r²SCAN predicts that trigonal CsRbPbF6 (P312) has a mean atomic volume of 24.5 Å³ per atom.
r2SCAN+rVV10 predicts that monoclinic C5H8N4OS (P21/c) has an electric field gradient V_zz at O of -13.5 ×10²¹ V/m², a η_Q(O) of 0.52, an unsigned quadrupole coupling constant (QCC) of O of 8.37 MHz, a highest-frequency O NQR line of 2.40 MHz, an electric field gradient V_zz at S of 17.4 ×10²¹ V/m² and a η_Q(S) of 0.84.